Simulation summary

monoclinic Ag2Ga2Te3S in #5 was studied in r2SCAN+rVV10 and r2SCAN (remark: signs depend on the cell's orientation), where its piezoelectric coefficient d34 equals 2.8 pC/N and its piezoelectric coefficient d36 equals 2.8 pC/N. Mobile electrons in orthorhombic Sr2ScAlO5 in #46 was studied in r2SCAN+SOC, where its thermopower S with 1e+18 carriers/cm³ at 300 K equals -417 uV/K, its thermopower S with 1e+19 carriers/cm³ at 300 K equals -225 uV/K and its thermopower S with 1e+20 carriers/cm³ at 300 K equals -76 uV/K. Mn2Ir in Cmcm was studied in DFT-r2SCAN, where its highest phonon frequency ω_max equals 271 1/cm, its mean phonon frequency equals 178 1/cm, its first-moment Debye temperature equals 341 K, its largest gap in the vibrational density of states (VDOS) equals 0 1/cm, its zero-point vibrational energy equals 33.0 meV per atom and its specific heat at constant volume at 298 K equals 0.232 J/(g K). Holes in defect chalcopyrite ZnGa2Se4 in I-4 was studied in HSE06+SOC, where its thermopower S with 1e+18 carriers/cm³ at 300 K equals 524 uV/K, its thermopower S with 1e+19 carriers/cm³ at 300 K equals 329 uV/K, its thermopower S with 1e+20 carriers/cm³ at 300 K equals 154 uV/K and its thermopower S with 1e+21 carriers/cm³ at 300 K equals 53 uV/K.